Simulation summary

r2SCAN+rVV10 run on amorphous SiO2 surface with an OH density of 4.1 nm⁻², reaction O-H* + Mo(MeCp)(CO)2(NO) → O-Mo(CO)2(NO)* + MeCpH (Mo(MeCp)(CO)2(NO) = dicarbonyl(methylcyclopentadienyl)(nitrosyl)molybdenum) at a full inhibitor layer of acetic acid (bound by AcOH + OH* → C2H3O2* + H2O; 3.4 per nm²), 1.45 nm² of surface per supercell (remark: not checked against measurements; one patch of a glass that a learned potential made; the slab has a lower form) finished: transition-state energy relative to the separated reactants = 1.69 eV, activation barrier from the adsorbed state = 2.43 eV, transition-state destabilization by the inhibitor (positive if raised), inhibited minus uninhibited surface at their respective best sites = 1.07 eV, ΔE, separated reactants → adsorbed products = 0.26 eV, net reaction energy with reactants and products at infinite separation = 0.95 eV
optB88-vdW//r2SCAN+rVV10 run on bare (100) face of TiN, reaction C5HF6O2* + H2 → Hhfac + H* at a full inhibitor layer of hexafluoroacetylacetone (enol) (bound by Hhfac → C5HO2F6* + ½ H2; 2.8 per nm²), 1.78 nm² of surface per supercell (remark: r2SCAN+rVV10 missed its lab check on layers' densities and losses; a higher saddle may lie on the way; an unconfirmed saddle; its electronic state is in doubt) finished: activation barrier from the adsorbed state = 1.61 eV, transition-state energy relative to the separated reactants = 1.41 eV
transition-state theory on optB88-vdW//r2SCAN+rVV10 run on Ru(0001) with a (2×2) overlayer of 0.25 ML O in hcp hollow sites, reaction HfCl4 → HfCl3* + Cl* at a full inhibitor layer of butanethiol (bound by BuSH → C4H9S* + ½ H2; 5.7 per nm²), less one molecule per cell,, lateral cell area 1.76 nm², under 10 Pa of gas (remark: not checked against measurements; from a constrained structure, not a true saddle; the inhibitors move aside, over an unknown barrier; the reference layer relaxed to a lower form; the top may be a constrained point on the way into the layer; with estimated vibrations) finished: Arrhenius activation energy of the surface reaction starting from the adsorbed state at 250 °C = 0.87 eV, log10 of the rate constant from the adsorbed state in s⁻¹ at 250 °C = 3.7, common logarithm of the rate coefficient for the reverse process (per second) at 250 °C = 5.1, log10 of the forward rate per site in s⁻¹ at 250 °C, ignoring the reverse reaction = -4.8
r2SCAN+rVV10 run on hydroxylated wz-ZnO(0001) slab with a bridging OH surface density of 5.6 nm⁻², reaction SiMe3(NMe2) → SiMe3* + NMe2* (SiMe3(NMe2) = (dimethylamino)trimethylsilane), 1.08 nm² of surface per supercell (remark: an unconfirmed saddle; the polar slab has an unscreened field; the saddle may be that of another motion) finished: lower bound on the saddle-point imaginary frequency = 40 cm^-1
rev-vdW-DF2//r2SCAN+rVV10 run on bare Cu(111), reaction [C3H7O]* + Ru(EtCp)2 → EtCp* + [C3H7O]Ru(EtCp) (Ru(EtCp)2 = bis(ethylcyclopentadienyl)ruthenium) at a full inhibitor layer of isopropanol (bound by iPrOH → C3H7O* + ½ H2; 3.4 per nm²), 1.48 nm² cell (remark: not checked against measurements; a lower path may exist; an inhibitor lifts off the surface, over an unknown barrier; from a constrained structure, not a true saddle; includes a rearrangement of the surface; the products lie above the transition state; the top may be a constrained point on the way into the layer) finished: transition-state energy relative to the separated reactants = 1.80 eV
HSE06-D3(BJ)//r2SCAN+rVV10 run on amorphous Ta2O5 with 4.7 OH per nm², carrying the product of Mo(cht)(CO)3 → Mo(cht)(CO)2* + CO, reaction Mo(cht)(CO)2* + H2 → Mo(cht)(CO)(H2)* + CO, 1.27 nm² cell (remark: not checked against measurements; one patch of a glass that a learned potential made; the slab has a lower form) finished: ΔE, separated reactants → adsorbed products = 0.85 eV, net reaction energy with reactants and products at infinite separation = 1.32 eV, energy of desorption of the volatile product = 0.47 eV
transition-state theory on r2SCAN+rVV10 run on clean W(110) surface, tetrakis(dimethylamido)hafnium adsorbed on a full inhibitor layer of (dimethylamino)dimethyl(octyl)silane (bound by SiMe2(nOct)(NMe2) → SiC11H26N* + CH3*; 1.3 per nm²), less one molecule per cell,, lateral cell area 1.48 nm², under 10 Pa of gas (remark: not checked against measurements; with estimated vibrations) finished: log10(θ) at adsorption-desorption equilibrium for the intact molecule, 250 °C, reactions ignored = -5.1
transition-state theory on optB88-vdW//r2SCAN+rVV10 run on native oxide of tungsten, modeled as amorphous WO3 with 4.1 OH per nm², MoCl5 adsorbed on a full inhibitor layer of 3-hexyne (bound by hexyne + H* → C6H11*; 2.7 per nm²), 1.46 nm² of surface per supercell (remark: not checked against measurements; one patch of a glass that a learned potential made; with estimated vibrations) finished: activation energy of non-dissociative desorption at 400 °C (Arrhenius) = 0.81 eV, log10 of the rate coefficient for molecular desorption in s⁻¹ at 250 °C = 8.7, log10 of the rate coefficient for molecular desorption in s⁻¹ at 400 °C = 10.5, log10 of the rate coefficient for molecular desorption in s⁻¹ at 550 °C = 11.6
r2SCAN+rVV10 run on amorphous HfO2 with 6.7 OH per nm², reaction C8H17S* + H* → OctSH at a full inhibitor layer of 1-octanethiol (bound by OctSH + OH* → C8H17S* + H2O; 4.2 per nm²), 1.19 nm² cell (remark: one patch of a glass that a learned potential made) finished: atoms-in-molecules (AIM) charge of the reacting Hf atom at the transition state = 2.56 e, atoms-in-molecules (AIM) charge of the reacting O atom at the transition state = -1.28 e, atoms-in-molecules (AIM) charge of the reacting H atom at the transition state = 0.42 e, atoms-in-molecules (AIM) charge of the reacting S atom at the transition state = -0.49 e
transition-state theory on optB88-vdW//r2SCAN+rVV10 run on AlN(0001), with NH2 on three in four of the top Al atoms and NH3 on the rest, carrying the product of N-H* + Ru(dmpd)2 → N-Ru(dmpd)* + Hdmpd, reaction Ru(dmpd)* + H2 → RuH* + Hdmpd, lateral cell area 1.00 nm², under 10 Pa of gas (remark: not checked against measurements; a structure isn't fully relaxed; the polar slab has an unscreened field; the precursor's own reaction is doubtful; the product can fall back, so it assumes a further step that takes 1 s; the reference surface relaxed to a lower form; the saddle may be that of another motion) finished: common logarithm of the net per-site reaction rate in s⁻¹ at 150 °C, competition from other reactions ignored = -16.8, common logarithm of the net per-site reaction rate in s⁻¹ at 250 °C, competition from other reactions ignored = -15.5, common logarithm of the net per-site reaction rate in s⁻¹ at 350 °C, competition from other reactions ignored = -14.5, common logarithm of the net per-site reaction rate in s⁻¹ at 450 °C, competition from other reactions ignored = -12.6
transition-state theory on r2SCAN+rVV10 (no better than guessing on published processes) run on Si(100)-(2×1), with one H on each dimer atom versus amorphous Si3N4 with 4.3 NH2 and 4.3 NH per nm², initial uptake of bis(acetylacetonato)dioxomolybdenum with no inhibitor, precursor pressure of 10 Pa (remark: this method missed its lab check on sticking probabilities; first steps on ideal surfaces, not a film's selectivity; one patch of a glass that a learned potential made; the slab has a lower form; this approach missed its lab check on selectivity; uptake on Si3N4 may be too low) finished: log10 uptake rate ratio (H-terminated Si/Si3N4) at 150 °C = -4.2, log10 uptake rate ratio (H-terminated Si/Si3N4) at 250 °C = -3.4
r2SCAN+rVV10 run on unpassivated a-Al2O3 slab without adsorbates, bis(ethylbenzene)molybdenum adsorbed, 1.11 nm² of surface per supercell (remark: crowded by its periodic images; includes a rearrangement of the surface; one patch of a glass that a learned potential made) finished: Δμ per cell on adsorption (positive for positive end outward) = 1.42 e Å, zero-point energy (ZPE) contribution to the adsorption energy = 0.08 eV, entropy of adsorption in the harmonic approximation at 250 °C and 1 bar = -215 J/(mol K)
transition-state theory on optB88-vdW//r2SCAN+rVV10 run on bare Mo(110), reaction C4H9S* → C4H9* + S* at a full inhibitor layer of butanethiol (bound by BuSH → C4H9S* + ½ H2; 5.9 per nm²), 1.54 nm² cell (remark: r2SCAN+rVV10 missed its lab check on layers' densities and losses; a structure isn't fully relaxed; the products may lie far above their lowest places; with estimated vibrations) finished: common logarithm of the rate coefficient for the reverse process (per second) at 250 °C = 4.2
transition-state theory on optB88-vdW//r2SCAN+rVV10 run on amorphous InGaZnO4 surface with an OH density of 6.9 nm⁻², reaction HfCp(NMe2)3 → Hf(C5H5)(NMe2)2* + NMe2* (with further changes of bonds; HfCp(NMe2)3 = (cyclopentadienyl)tris(dimethylamido)hafnium), lateral cell area 1.16 nm², under 10 Pa of gas (remark: r2SCAN+rVV10 missed its lab check on sticking probabilities; a lower path may exist; crowded by its periodic images; one patch of a glass that a learned potential made; other bonds change too; the product can fall back, so it assumes a further step that takes 1 s; the slab has a lower form; with estimated vibrations) finished: common logarithm of the net per-site reaction rate in s⁻¹ at 150 °C, competition from other reactions ignored = -9.8, common logarithm of the net per-site reaction rate in s⁻¹ at 250 °C, competition from other reactions ignored = -7.8, common logarithm of the net per-site reaction rate in s⁻¹ at 350 °C, competition from other reactions ignored = -6.6, common logarithm of the net per-site reaction rate in s⁻¹ at 450 °C, competition from other reactions ignored = -7.3
transition-state theory on ωB97M-V//r2SCAN+rVV10 run on hydroxylated m-ZrO2(-111), bridging OH coverage 4.5 nm⁻², (benzene)(1,3-cyclohexadiene)ruthenium adsorbed, lateral cell area 1.33 nm², under 10 Pa of gas (remark: not checked against measurements) finished: log10(θ) at adsorption-desorption equilibrium for the intact molecule, 250 °C, reactions ignored = -4.4
HSE06-D3(BJ)//r2SCAN+rVV10 run on hydroxylated hexagonal La2O3(0001), with 10.0 OH per nm², reaction [C6H5N]H* + Hf(NMe2)4 → [C6H5N]Hf(NMe2)3* + HNMe2 (Hf(NMe2)4 = tetrakis(dimethylamido)hafnium) at a full inhibitor layer of aniline (bound by aniline + OH* → C6H6N* + H2O; 3.3 per nm²), less one molecule per cell,, 1.20 nm² cell (remark: not checked against measurements; the slab has a lower form; the surface has many forms, and lower ones may exist) finished: transition-state energy relative to the separated reactants = 0.32 eV, activation barrier from the adsorbed state = 1.35 eV, ΔE, separated reactants → adsorbed products = -0.12 eV, net reaction energy with reactants and products at infinite separation = -0.19 eV